| formula | space group | method | Voigt–Reuss–Hill shear modulus [GPa] | Hill-averaged Young's modulus [GPa] | elastic stiffness constant C11 [GPa] | elastic stiffness constant C12 [GPa] | elastic stiffness constant C13 [GPa] | elastic stiffness constant C33 [GPa] |
|---|---|---|---|---|---|---|---|---|
| TiTa3Nb2N6 | R32 | PET-OMat-S (machine-learned potential) | 167.2 | 427.6 | 550.4 | 220.4 | 193.0 | 582.0 |